formula	case	theory	remark	energy change on moving the solute from an interstitial site in bulk Ru to the segregation site [eV]
C segregated at the Σ7 (21-30)[0001] symmetric tilt grain boundary in hcp Ru	solute swapped for a Ru atom 0.2 Å from the plane of the boundary, one per 0.61 nm² of boundary area	r²SCAN	this method missed its lab check; the solute relaxes over 1 Å off that site	-0.04
C at the coincidence interface of Ru(0001) with N-terminated TiN(111)	substituting on the most compressed Ru site, one solute atom per 1.01 nm², matched at 16:13 surface cells, rotated by 13.9°, TiN strained by 0.3% and 0.3%	r²SCAN	not checked against measurements; an idealized interface, with no sites tried inside the TiN	0.56
H at the coincidence interface of Ru(0001) with N-terminated WC-type TaN(0001)	most stable interstitial site, one solute atom per 1.01 nm², matched at 16:13 surface cells, rotated by 13.9°, TaN strained by 2.2% and 2.2%	r²SCAN	not checked against measurements; an idealized interface, with no sites tried inside the TaN	0.03